Fe7Re4Ti2 (R-3m, #166) by LDA → formation energy from the elements -0.19 eV per atom
Hf6Lu2O15 (P1, #1) by r²SCANh → formation energy from the elements -3.84 eV per atom
SSe2Ta6Zr (P4/nmm, #129) by GGA-PBE → formation energy from the elements -0.57 eV per atom
CsNa2Sb (Pmmn, #59) by r²SCAN → formation energy from the elements -0.57 eV per atom
BaHfSe3 (Pnma, #62) by r²SCAN+D3 → formation energy from the elements -1.92 eV per atom
Rb2CrBrCl3 (Aea2) by r²SCAN+U+rVV10 → formation energy from the elements -1.83 eV per atom
Cl9Cs3Ru2 (R3m, #160) by r²SCAN+U → formation energy from the elements -1.48 eV per atom
GaSc4Zn (P4mm, #99) by r²SCAN → formation energy from the elements -0.29 eV per atom
Ni2TiZr3 (Fmm2, #42) by r²SCAN → formation energy from the elements -0.27 eV per atom
RhO(OH) (R3m) by r²SCAN → formation energy from the elements -0.98 eV per atom
RbCu4TeS2 (P4/mmm) by r²SCAN → formation energy from the elements -0.44 eV per atom
H2SiO (R-3) by r²SCAN+D4 → formation energy from the elements -1.06 eV per atom
Ti2O(PO4)2 (I4/m) by r²SCAN → formation energy from the elements -2.82 eV per atom
B4Mn3Nb (Pm, #6) by r²SCAN → formation energy from the elements -0.47 eV per atom
B2CaCo2 (I4/mmm, #139) by GGA-PBE → formation energy from the elements -0.39 eV per atom
NiPtTe2 (R3m, #160) by r²SCAN → formation energy from the elements -0.24 eV per atom
AcNO2Si (C2, #5) by r²SCAN → formation energy from the elements -2.73 eV per atom
CeRu3B2 (P6/mmm) by r²SCAN → formation energy from the elements -0.54 eV per atom
O3Tl2 (Pnma, #62) by r²SCAN → formation energy from the elements -0.71 eV per atom; vs lab value: O3Tl2 (Ia-3): formation enthalpy = -390.6 kJ/mol (298 K)
CuPbPd6 (P4/mmm, #123) by r²SCAN → formation energy from the elements -0.15 eV per atom
K2Ag4Se3 (C2/m) by GGA-PBE → formation energy from the elements -0.52 eV per atom
pyr-F3Fe by r²SCAN+U+rVV10 → formation energy from the elements -2.58 eV per atom; vs lab value: F3Fe (trigonal, R-3c): formation enthalpy = -1042 kJ/mol
KLiSc2Se4 (R-3m, #166) by r²SCAN+rVV10 → formation energy from the elements -1.86 eV per atom
Mn3GaH (P4mm) by GGA-PBE → formation energy from the elements -0.08 eV per atom